Calculated properties

According to HSE06, a Hf atom (bonded to 7 O at 2.04 to 2.26 Å; 6.3 Å into the monoclinic HfO2 from the interface) in a stack of m-HfO₂(001) on a-SiO₂ (remark: one small model of the interface) has a ground-state IAO charge of Hf of 1.55 e.